formula  case  theory  remark  A_iso(²⁹Si) [MHz]  axial spin-dipolar term b of the ²⁹Si A-tensor (A∥ = a_iso + 2b) [MHz]
diamond cubic Si  defect pair of a vacancy and a substitutional N dopant, charge 0, spin 1/2, about Cs symmetry, nucleus: Si with 4 Si at 2.36 Å, 3.8 Å from the atom with the most spin  r²SCAN on HSE06 geometries  the isotropic part lacks core polarization  -29.0  -4.75